DFT results

[r2SCAN+rVV10] wurtzite-phase Al₀.₆₇Sc₀.₃₃N(0001) layer between two platinum (111) contacts held at the same potential, single-domain ordered alloy film of 10 cation planes, less abundant cation in zigzag chains, atomically sharp contacts to fcc platinum strained to the film, first plane at the interface P points away from (remark: not checked against measurements): out-of-plane polar cation-anion offset in cation plane 7 = 0.51 Å, out-of-plane polar cation-anion offset in cation plane 8 = 0.51 Å, out-of-plane polar cation-anion offset in cation plane 9 = 0.51 Å, out-of-plane polar cation-anion offset in cation plane 10 = 0.56 Å
[r2SCAN+rVV10] a shorted capacitor of tetragonal (P4mm) PbTiO3 (001) between Pt(001) electrodes, 17 cation planes thick, ending in PbO, at -1% biaxial strain, fcc Pt strained to fit the film, abrupt single-domain model, planes counted from the interface that the polarization points away from (remark: not checked against measurements): out-of-plane polar cation-anion offset in cation plane 7 = 0.51 Å, out-of-plane polar cation-anion offset in cation plane 8 = 0.38 Å, out-of-plane polar cation-anion offset in cation plane 9 = 0.52 Å, out-of-plane polar cation-anion offset in cation plane 10 = 0.38 Å, out-of-plane polar cation-anion offset in cation plane 11 = 0.52 Å, out-of-plane polar cation-anion offset in cation plane 12 = 0.38 Å
[r2SCAN+rVV10] wurtzite Al₀.₆₇Sc₀.₃₃N(0001) film sandwiched between Ti-terminated TiN(111) electrodes under short-circuit conditions, 8 cation planes thick, ordered alloy with zigzag chains of the rarer cation, rock-salt TiN strained to fit the film, abrupt single-domain model, with 1 N added for each outermost cation at its top interface, polarized away from the top interface, planes counted from the interface that the polarization points away from (remark: not checked against measurements; the electrode is strained by up to 5.6%; an electrode reconstructed): out-of-plane polar cation-anion offset in cation plane 7 = 0.48 Å, out-of-plane polar cation-anion offset in cation plane 8 = 0.52 Å
[r2SCAN+rVV10] wurtzite Al₀.₇₅Sc₀.₂₅N(0001) film sandwiched between Si-terminated CoSi₂(111) electrodes under short-circuit conditions, 8 cation planes thick, ordered alloy with zigzag chains of the rarer cation, fluorite-type CoSi2 strained to fit the film, abrupt single-domain model, planes counted from the interface that the polarization points away from (remark: not checked against measurements; an electrode reconstructed): out-of-plane polar cation-anion offset in cation plane 7 = 0.56 Å, out-of-plane polar cation-anion offset in cation plane 8 = 0.61 Å
[r2SCAN+rVV10] wurtzite-phase Al₀.₆₇Sc₀.₃₃N(0001) layer between two copper (111) contacts held at the same potential, single-domain ordered alloy film of 8 cation planes, less abundant cation in zigzag chains, atomically sharp contacts to fcc copper strained to the film, first plane at the interface P points away from (remark: not checked against measurements): out-of-plane polar cation-anion offset in cation plane 7 = 0.49 Å, out-of-plane polar cation-anion offset in cation plane 8 = 0.54 Å
[r2SCAN+rVV10] short-circuited capacitor of tetragonal P4mm BaTiO₃(001) with TiN(001) electrodes, 17 cation planes thick, ending in TiO2, rock-salt TiN strained to fit the film, abrupt single-domain model, planes counted from the interface that the polarization points away from (remark: not checked against measurements; the electrode is strained by up to 6.1%): out-of-plane polar cation-anion offset in cation plane 7 = 0.12 Å, out-of-plane polar cation-anion offset in cation plane 8 = 0.10 Å, out-of-plane polar cation-anion offset in cation plane 9 = 0.12 Å, out-of-plane polar cation-anion offset in cation plane 10 = 0.09 Å, out-of-plane polar cation-anion offset in cation plane 11 = 0.11 Å, out-of-plane polar cation-anion offset in cation plane 12 = 0.08 Å
[r2SCAN+rVV10] a shorted capacitor of wurtzite Al0.67Sc0.33N (0001) between Al(111) electrodes, 8 cation planes thick, ordered alloy with zigzag chains of the rarer cation, fcc Al strained to fit the film, abrupt single-domain model, with 1/3 F added for each outermost cation at its top interface, polarized away from the top interface, planes counted from the interface that the polarization points away from (remark: not checked against measurements; an electrode reconstructed): out-of-plane polar cation-anion offset in cation plane 7 = 0.47 Å, out-of-plane polar cation-anion offset in cation plane 8 = 0.52 Å
[r2SCAN+rVV10] wurtzite-phase AlN(0001) layer between two platinum (111) contacts held at the same potential, 16-cation-layer monodomain film, abrupt interfaces, face-centered cubic platinum strained to match, polarization pointing from the first layer to the last (remark: not checked against measurements; an electrode reconstructed): out-of-plane polar cation-anion offset in cation plane 7 = 0.59 Å, out-of-plane polar cation-anion offset in cation plane 8 = 0.59 Å, out-of-plane polar cation-anion offset in cation plane 9 = 0.59 Å, out-of-plane polar cation-anion offset in cation plane 10 = 0.59 Å, out-of-plane polar cation-anion offset in cation plane 11 = 0.59 Å, out-of-plane polar cation-anion offset in cation plane 12 = 0.59 Å
[r2SCAN+rVV10] wurtzite-phase Zn₀.₆₇Mg₀.₃₃O(0001) layer between two iridium (111) contacts held at the same potential, single-domain ordered alloy film of 8 cation planes, less abundant cation in zigzag chains, atomically sharp contacts to fcc iridium strained to the film, first plane at the interface P points away from (remark: not checked against measurements): out-of-plane polar cation-anion offset in cation plane 7 = 0.63 Å, out-of-plane polar cation-anion offset in cation plane 8 = 0.70 Å
[r2SCAN+rVV10] wurtzite-phase Al₀.₈₆Sc₀.₁₄N(0001) layer between two copper (111) contacts held at the same potential, single-domain ordered alloy film of 8 cation planes, less abundant cation in zigzag chains, atomically sharp contacts to fcc copper strained to the film, first plane at the interface P points away from (remark: not checked against measurements): out-of-plane polar cation-anion offset in cation plane 7 = 0.55 Å, out-of-plane polar cation-anion offset in cation plane 8 = 0.60 Å
[r2SCAN+rVV10] wurtzite-phase AlN(0001) layer between two aluminum (111) contacts held at the same potential, 8-cation-layer monodomain film, abrupt interfaces, face-centered cubic aluminum strained to match, polarization pointing from the first layer to the last (remark: not checked against measurements; an electrode reconstructed): out-of-plane polar cation-anion offset in cation plane 7 = 0.59 Å, out-of-plane polar cation-anion offset in cation plane 8 = 0.62 Å
[r2SCAN+rVV10] short-circuited WN(0001)/Al₀.₆₇Sc₀.₃₃N(0001)/WN(0001) capacitor with a wurtzite film and W-terminated electrodes, 8 cation planes thick, ordered alloy with zigzag chains of the rarer cation, NiAs-type WN strained to fit the film, abrupt single-domain model, planes counted from the interface that the polarization points away from (remark: not checked against measurements): out-of-plane polar cation-anion offset in cation plane 7 = 0.54 Å, out-of-plane polar cation-anion offset in cation plane 8 = 0.57 Å
[r2SCAN+rVV10] wurtzite Al₀.₆₇Sc₀.₃₃N(0001) film sandwiched between Al-terminated CoAl(001) electrodes under short-circuit conditions, 8 cation planes thick, ordered alloy with zigzag chains of the rarer cation, CsCl-type CoAl strained to fit the film, abrupt single-domain model, planes counted from the interface that the polarization points away from (remark: not checked against measurements): out-of-plane polar cation-anion offset in cation plane 7 = 0.52 Å, out-of-plane polar cation-anion offset in cation plane 8 = 0.57 Å
[r2SCAN+rVV10] a shorted capacitor of wurtzite Al0.67Sc0.33N (0001) between Nb-ended NbN(111) electrodes, 8 cation planes thick, ordered alloy with zigzag chains of the rarer cation, rock-salt NbN strained to fit the film, abrupt single-domain model, planes counted from the interface that the polarization points away from (remark: not checked against measurements; the electrode is strained by up to 5.0%): out-of-plane polar cation-anion offset in cation plane 7 = 0.48 Å, out-of-plane polar cation-anion offset in cation plane 8 = 0.45 Å
[r2SCAN+rVV10] metal-ferroelectric-metal stack of (001)-oriented P4mm PbZr₀.₅Ti₀.₅O₃ and Ag(001) electrodes at zero bias, 17 cation planes thick, ending in PbO, ordered alloy, fcc Ag strained to fit the film, single domain, planes counted from the interface that the polarization points away from (remark: not checked against measurements; an interface reacted): out-of-plane polar cation-anion offset in cation plane 7 = 0.47 Å, out-of-plane polar cation-anion offset in cation plane 8 = 0.35 Å, out-of-plane polar cation-anion offset in cation plane 9 = 0.47 Å, out-of-plane polar cation-anion offset in cation plane 10 = 0.35 Å, out-of-plane polar cation-anion offset in cation plane 11 = 0.47 Å, out-of-plane polar cation-anion offset in cation plane 12 = 0.35 Å
[r2SCAN+rVV10] wurtzite-phase AlN(0001) layer between two molybdenum (110) contacts held at the same potential, 10 cation planes thick, bcc Mo strained to fit the film, abrupt single-domain model, planes counted from the interface that the polarization points away from (remark: not checked against measurements): out-of-plane polar cation-anion offset in cation plane 7 = 0.60 Å, out-of-plane polar cation-anion offset in cation plane 8 = 0.59 Å, out-of-plane polar cation-anion offset in cation plane 9 = 0.60 Å, out-of-plane polar cation-anion offset in cation plane 10 = 0.63 Å
[r2SCAN+rVV10] a shorted capacitor of tetragonal (P4mm) KNbO3 (001) between Al(001) electrodes, 17 cation planes thick, ending in KO, fcc Al strained to fit the film, abrupt single-domain model, planes counted from the interface that the polarization points away from (remark: not checked against measurements; an electrode reconstructed): out-of-plane polar cation-anion offset in cation plane 7 = 0.06 Å, out-of-plane polar cation-anion offset in cation plane 8 = 0.10 Å, out-of-plane polar cation-anion offset in cation plane 9 = 0.06 Å, out-of-plane polar cation-anion offset in cation plane 10 = 0.08 Å, out-of-plane polar cation-anion offset in cation plane 11 = 0.04 Å, out-of-plane polar cation-anion offset in cation plane 12 = 0.03 Å
[r2SCAN+rVV10] tetragonal (P4mm) KNbO₃(001) sandwiched between SrO-terminated SrRuO₃(001) electrodes under short-circuit conditions, 17 cation planes thick, ending in NbO2, cubic perovskite SrRuO3 strained to fit the film, abrupt single-domain model, planes counted from the interface that the polarization points away from (remark: not checked against measurements): out-of-plane polar cation-anion offset in cation plane 7 = 0.12 Å, out-of-plane polar cation-anion offset in cation plane 8 = 0.07 Å, out-of-plane polar cation-anion offset in cation plane 9 = 0.11 Å, out-of-plane polar cation-anion offset in cation plane 10 = 0.07 Å, out-of-plane polar cation-anion offset in cation plane 11 = 0.11 Å, out-of-plane polar cation-anion offset in cation plane 12 = 0.06 Å
[r2SCAN+rVV10] wurtzite Al₀.₆₇Sc₀.₃₃N(0001) film sandwiched between Si-terminated CoSi₂(111) electrodes under short-circuit conditions, 8 cation planes thick, ordered alloy with zigzag chains of the rarer cation, fluorite-type CoSi2 strained to fit the film, abrupt single-domain model, polarized from bottom to top, with one N moved from the film's outermost layer into the electrode at the bottom interface, one per 83 Å², neutral cell, planes counted from the interface that the polarization points away from (remark: not checked against measurements; an electrode reconstructed): out-of-plane polar cation-anion offset in cation plane 7 = 0.50 Å, out-of-plane polar cation-anion offset in cation plane 8 = 0.55 Å
[r2SCAN+rVV10] shorted MIM structure with cobalt-terminated CoAl(001) plates and a (001)-oriented P4mm BaTiO₃ insulator, 16 cation planes thick, ending in TiO2 below and BaO above, CsCl-type CoAl strained to fit the film, abrupt single-domain model, polarized away from the top interface, planes counted from the interface that the polarization points away from (remark: not checked against measurements): out-of-plane polar cation-anion offset in cation plane 7 = 0.09 Å, out-of-plane polar cation-anion offset in cation plane 8 = 0.11 Å, out-of-plane polar cation-anion offset in cation plane 9 = 0.09 Å, out-of-plane polar cation-anion offset in cation plane 10 = 0.11 Å, out-of-plane polar cation-anion offset in cation plane 11 = 0.09 Å, out-of-plane polar cation-anion offset in cation plane 12 = 0.11 Å
[r2SCAN+rVV10] wurtzite Al₀.₇₅Sc₀.₂₅N(0001) film sandwiched between C-terminated TaC(111) electrodes under short-circuit conditions, 8-cation-layer monodomain film, minority cations ordered in zigzag chains, sharp interfaces, NaCl-type TaC electrodes strained to the film lattice, layer index increasing in the direction of the polarization (remark: not checked against measurements): out-of-plane polar cation-anion offset in cation plane 7 = 0.56 Å, out-of-plane polar cation-anion offset in cation plane 8 = 0.57 Å
[r2SCAN+rVV10] a shorted capacitor of tetragonal (P4mm) BaTiO3 (001) between Ir(001) electrodes, 17 cation planes thick, ending in BaO, fcc Ir strained to fit the film, abrupt single-domain model, planes counted from the interface that the polarization points away from (remark: not checked against measurements): out-of-plane polar cation-anion offset in cation plane 7 = 0.18 Å, out-of-plane polar cation-anion offset in cation plane 8 = 0.18 Å, out-of-plane polar cation-anion offset in cation plane 9 = 0.17 Å, out-of-plane polar cation-anion offset in cation plane 10 = 0.18 Å, out-of-plane polar cation-anion offset in cation plane 11 = 0.18 Å, out-of-plane polar cation-anion offset in cation plane 12 = 0.18 Å
[r2SCAN+rVV10] a shorted capacitor of tetragonal (P4mm) PbTiO3 (001) between SrO-ended SrRuO3(001) electrodes, 17 cation planes thick, ending in TiO2, cubic perovskite SrRuO3 strained to fit the film, abrupt single-domain model, with Sn in place of all the outermost cations at its top interface, polarized away from the top interface, planes counted from the interface that the polarization points away from (remark: not checked against measurements): out-of-plane polar cation-anion offset in cation plane 7 = 0.21 Å, out-of-plane polar cation-anion offset in cation plane 8 = 0.25 Å, out-of-plane polar cation-anion offset in cation plane 9 = 0.21 Å, out-of-plane polar cation-anion offset in cation plane 10 = 0.25 Å, out-of-plane polar cation-anion offset in cation plane 11 = 0.21 Å, out-of-plane polar cation-anion offset in cation plane 12 = 0.25 Å